DFT results

Compound & Symmetry & Theory & Result \\
\hline
BeZn$_4$S$_5$ & I$\bar{4}$m2 & r2SCAN + spin-orbit coupling & energy separation of the spin-split valence bands 0.00 meV; SOC-induced conduction-band spin splitting 0.00 meV \\
Rb3Al2(PO4)3 & Cmc21 & r2SCAN + spin-orbit coupling & energy separation of the spin-split valence bands 2 meV; SOC-induced conduction-band spin splitting 0.00 meV \\
C11H16N2O2SiW & P-1 & r2SCAN + spin-orbit coupling & energy separation of the spin-split valence bands 0.00 meV; linear-in-k valence-band spin-splitting parameter 0.00 eV Å; SOC-induced conduction-band spin splitting 0.00 meV; spin-splitting coefficient α$_{CB}$ 0.00 eV Å \\
LiK$_2$AsO$_4$ & C2/m & r2SCAN + spin-orbit coupling & energy separation of the spin-split valence bands 0.00 meV; linear-in-k valence-band spin-splitting parameter 0.00 eV Å; SOC-induced conduction-band spin splitting 0.00 meV; spin-splitting coefficient α$_{CB}$ 0.00 eV Å \\
SrHfCl6 & R-3 & r2SCAN + spin-orbit coupling & energy separation of the spin-split valence bands 0.00 meV; linear-in-k valence-band spin-splitting parameter 0.00 eV Å; SOC-induced conduction-band spin splitting 0.00 meV; spin-splitting coefficient α$_{CB}$ 0.00 eV Å \\
PdLuLiSi & F$\bar{4}$3m & r2SCAN + spin-orbit coupling & energy separation of the spin-split valence bands 51 meV; SOC-induced conduction-band spin splitting 0.00 meV \\
La10MgTi7O30 & P3 & r2SCAN + spin-orbit coupling & energy separation of the spin-split valence bands 7 meV; linear-in-k valence-band spin-splitting parameter 0.06 eV Å; SOC-induced conduction-band spin splitting 0.00 meV; spin-splitting coefficient α$_{CB}$ 0.07 eV Å \\
BeSr$_2$Si$_2$O$_7$ & P$\bar{4}$2$_1$m & r2SCAN + spin-orbit coupling & energy separation of the spin-split valence bands 2 meV; SOC-induced conduction-band spin splitting 0.00 meV \\
La2SeF4 & P42/mnm & r2SCAN + spin-orbit coupling & energy separation of the spin-split valence bands 0.00 meV; linear-in-k valence-band spin-splitting parameter 0.00 eV Å; SOC-induced conduction-band spin splitting 0.00 meV; spin-splitting coefficient α$_{CB}$ 0.00 eV Å \\
Zn$_2$CaK$_2$Se$_4$ & C2/m & r2SCAN + spin-orbit coupling & energy separation of the spin-split valence bands 0.00 meV; linear-in-k valence-band spin-splitting parameter 0.00 eV Å; SOC-induced conduction-band spin splitting 0.00 meV; spin-splitting coefficient α$_{CB}$ 0.00 eV Å \\
Cd3SiO5 & P4/nmm & r2SCAN + spin-orbit coupling & energy separation of the spin-split valence bands 0.00 meV; linear-in-k valence-band spin-splitting parameter 0.00 eV Å; SOC-induced conduction-band spin splitting 0.00 meV; spin-splitting coefficient α$_{CB}$ 0.00 eV Å \\
K2Sb4O11 & C2/m & r2SCAN + spin-orbit coupling & energy separation of the spin-split valence bands 0.00 meV; linear-in-k valence-band spin-splitting parameter 0.00 eV Å; SOC-induced conduction-band spin splitting 0.00 meV; spin-splitting coefficient α$_{CB}$ 0.00 eV Å \\
C$_8$H$_{24}$N$_4$P$_4$ & I4$_1$/a & r2SCAN + spin-orbit coupling & energy separation of the spin-split valence bands 0.00 meV; linear-in-k valence-band spin-splitting parameter 0.00 eV Å; SOC-induced conduction-band spin splitting 0.00 meV; spin-splitting coefficient α$_{CB}$ 0.00 eV Å \\
PtHBr & Ama2 & r2SCAN + spin-orbit coupling & energy separation of the spin-split valence bands 310 meV; SOC-induced conduction-band spin splitting 260 meV \\
KSbSeS & P$\bar{1}$ & r2SCAN + spin-orbit coupling & energy separation of the spin-split valence bands 0.00 meV; linear-in-k valence-band spin-splitting parameter 0.00 eV Å; SOC-induced conduction-band spin splitting 0.00 meV; spin-splitting coefficient α$_{CB}$ 0.00 eV Å \\
PdSr$_2$H$_4$ & Pnma & r2SCAN + spin-orbit coupling & energy separation of the spin-split valence bands 0.00 meV; linear-in-k valence-band spin-splitting parameter 0.00 eV Å; SOC-induced conduction-band spin splitting 0.00 meV; spin-splitting coefficient α$_{CB}$ 0.00 eV Å \\
Cs2PtU3O12 & R-3m & r2SCAN + spin-orbit coupling & energy separation of the spin-split valence bands 0.00 meV; linear-in-k valence-band spin-splitting parameter 0.00 eV Å; SOC-induced conduction-band spin splitting 0.00 meV; spin-splitting coefficient α$_{CB}$ 0.00 eV Å \\
C10H2Ag4O8 & P21/c & r2SCAN + spin-orbit coupling & energy separation of the spin-split valence bands 0.00 meV; linear-in-k valence-band spin-splitting parameter 0.00 eV Å; SOC-induced conduction-band spin splitting 0.00 meV; spin-splitting coefficient α$_{CB}$ 0.00 eV Å \\
RaCa$_2$C$_2$O$_6$F$_2$ & Cmcm & r2SCAN + spin-orbit coupling & energy separation of the spin-split valence bands 0.00 meV; linear-in-k valence-band spin-splitting parameter 0.00 eV Å; SOC-induced conduction-band spin splitting 0.00 meV; spin-splitting coefficient α$_{CB}$ 0.00 eV Å \\
AlCdCuS$_3$ & Cm & r2SCAN + spin-orbit coupling & energy separation of the spin-split valence bands 2 meV; SOC-induced conduction-band spin splitting 0.00 meV \\
Sb6O13 & Imm2 & r2SCAN + spin-orbit coupling & energy separation of the spin-split valence bands 4 meV; SOC-induced conduction-band spin splitting 0.00 meV \\
FrNaBr2 & P4/nmm & r2SCAN + spin-orbit coupling & energy separation of the spin-split valence bands 0.00 meV; linear-in-k valence-band spin-splitting parameter 0.00 eV Å; SOC-induced conduction-band spin splitting 0.00 meV; spin-splitting coefficient α$_{CB}$ 0.00 eV Å \\
ordered Ba$_{0.25}$Sr$_{0.75}$S & P4/mmm & r2SCAN + spin-orbit coupling & energy separation of the spin-split valence bands 0.00 meV; linear-in-k valence-band spin-splitting parameter 0.00 eV Å; SOC-induced conduction-band spin splitting 0.00 meV; spin-splitting coefficient α$_{CB}$ 0.00 eV Å \\
BiCaRbBr$_6$ & P312 & r2SCAN + spin-orbit coupling & energy separation of the spin-split valence bands 34 meV; SOC-induced conduction-band spin splitting 260 meV \\
monoclinic distrontium silicate & - & r2SCAN + spin-orbit coupling & energy separation of the spin-split valence bands 0.00 meV; linear-in-k valence-band spin-splitting parameter 0.00 eV Å; SOC-induced conduction-band spin splitting 0.00 meV; spin-splitting coefficient α$_{CB}$ 0.00 eV Å \\
Sn2Te5 & C2/m & r2SCAN + spin-orbit coupling & energy separation of the spin-split valence bands 0.00 meV; linear-in-k valence-band spin-splitting parameter 0.00 eV Å; SOC-induced conduction-band spin splitting 0.00 meV; spin-splitting coefficient α$_{CB}$ 0.00 eV Å \\
cadmium thiogermanate & Cc & r2SCAN + spin-orbit coupling & energy separation of the spin-split valence bands 0.00 meV; SOC-induced conduction-band spin splitting 0.00 meV \\
Bi$_2$PtSrBa$_3$ & Immm & r2SCAN + spin-orbit coupling & energy separation of the spin-split valence bands 0.00 meV; linear-in-k valence-band spin-splitting parameter 0.00 eV Å; SOC-induced conduction-band spin splitting 0.00 meV; spin-splitting coefficient α$_{CB}$ 0.00 eV Å \\
PaTlBr$_6$ & R$\bar{3}$ & r2SCAN + spin-orbit coupling & energy separation of the spin-split valence bands 0.00 meV; linear-in-k valence-band spin-splitting parameter 0.00 eV Å; SOC-induced conduction-band spin splitting 0.00 meV; spin-splitting coefficient α$_{CB}$ 0.00 eV Å \\
SnNaRbF$_6$ & P$\bar{3}$1c & r2SCAN + spin-orbit coupling & energy separation of the spin-split valence bands 0.00 meV; linear-in-k valence-band spin-splitting parameter 0.00 eV Å; SOC-induced conduction-band spin splitting 0.00 meV; spin-splitting coefficient α$_{CB}$ 0.00 eV Å \\
C11H10N2O3S & P-1 & r2SCAN + spin-orbit coupling & energy separation of the spin-split valence bands 0.00 meV; linear-in-k valence-band spin-splitting parameter 0.00 eV Å; SOC-induced conduction-band spin splitting 0.00 meV; spin-splitting coefficient α$_{CB}$ 0.00 eV Å \\
C$_{11}$H$_{12}$N$_2$O$_2$ & P$\bar{1}$ & r2SCAN + spin-orbit coupling & energy separation of the spin-split valence bands 0.00 meV; linear-in-k valence-band spin-splitting parameter 0.00 eV Å; SOC-induced conduction-band spin splitting 0.00 meV; spin-splitting coefficient α$_{CB}$ 0.00 eV Å \\